low quartz (O2Si), H interstitial next to As at the Si position, charge -1, spin 1/2, about C1 symmetry, nucleus: O with 1 Si at 1.58 Å and 1 As at 1.98 Å, 1.98 Å from the atom with the most spin; DFT-HSE06 (remark: this charge is never the stable one); Np↑ − Np↓ in the atom's PAW sphere: 0.030 electrons
monoclinic HfO2 (space group P2_1/c), Nb at the Hf position, charge -1, spin 1, about C1 symmetry, nucleus: O with 2 Hf at 1.99 to 2.07 Å and 1 Nb at 2.13 Å, 2.13 Å from the atom with the most spin; DFT-HSE06; Np↑ − Np↓ in the atom's PAW sphere: 0.012 electrons